Calculated properties

cubic strontium stannate, -1.5% (111) biaxial strain | BLYP+D3(BJ) | electron band mass: 0.16 m_0
Kr (Im-3m) | r2SCAN+D3(BJ) | electron band mass: 0.48 m_0 [experimental value: Kr (solid, Fm-3m): electron mass 0.5 m_e (from Wannier series of methyl iodide impurity, impurity absorption spectra)]